Calculated properties

Ag$_6$As$_2$O$_6$SeS (R3) by DFT (LDA) (remark: doubtful) => orientationally averaged electronic relative permittivity ε$_r$,∞ 8.302, long-wavelength index of refraction (isotropic average) 2.881
YGaInP$_3$ (P6$_3$mc) by DFT (r2SCAN) (remark: doubtful) => orientationally averaged electronic relative permittivity ε$_r$,∞ 9.072, long-wavelength index of refraction (isotropic average) 3.012
AgGaSiSe4 (I-4) by r²SCAN+D3(BJ) => orientationally averaged electronic relative permittivity ε$_r$,∞ 6.540, long-wavelength index of refraction (isotropic average) 2.557, extraordinary minus ordinary refractive index -0.007
InFrO$_2$ (I$\bar{4}$2d), +1% strain applied along the [100] axis by r²SCAN+D3(BJ)-ATM => orientationally averaged electronic relative permittivity ε$_r$,∞ 3.730, long-wavelength index of refraction (isotropic average) 1.931
SnThCs$_2$S$_4$ (P2/m) by DFT (r2SCAN) => orientationally averaged electronic relative permittivity ε$_r$,∞ 5.458, long-wavelength index of refraction (isotropic average) 2.336
Mg$_3$NBi (Pm$\bar{3}$m) by DFT-PBEsol (remark: doubtful) => orientationally averaged electronic relative permittivity ε$_r$,∞ 19.29, long-wavelength index of refraction (isotropic average) 4.392
bismuth disulfide (BiS$_2$) (P$\bar{1}$) by DFT-PBEsol (remark: doubtful) => orientationally averaged electronic relative permittivity ε$_r$,∞ 10.58, long-wavelength index of refraction (isotropic average) 3.252
beta-Al2TiO5 (Cmcm), -2.4% uniaxial strain along [010] by r²SCAN+D3(BJ)-ATM => orientationally averaged electronic relative permittivity ε$_r$,∞ 3.849, long-wavelength index of refraction (isotropic average) 1.962; vs observed: unstrained Al2TiO5 (Cmcm): refractive index 2.025 (at 589 nm, least principal value)
CaGeS$_2$ (Pm) by DFT-PBEsol (remark: doubtful) => orientationally averaged electronic relative permittivity ε$_r$,∞ 12.44, long-wavelength index of refraction (isotropic average) 3.527
Al$_5$C$_3$N (P6$_3$mc) by AK13 => orientationally averaged electronic relative permittivity ε$_r$,∞ 6.338, long-wavelength index of refraction (isotropic average) 2.518
AgLaCaSeTe$_2$ (Cmcm) by DFT-PBEsol (remark: doubtful) => orientationally averaged electronic relative permittivity ε$_r$,∞ 9.902, long-wavelength index of refraction (isotropic average) 3.147
OsSrCs$_2$O$_6$ (Fm$\bar{3}$m), using the Rb$_2$SrOsO$_6$ cell parameters by DFT-PBEsol (remark: doubtful) => orientationally averaged electronic relative permittivity ε$_r$,∞ 4.718, long-wavelength index of refraction (isotropic average) 2.172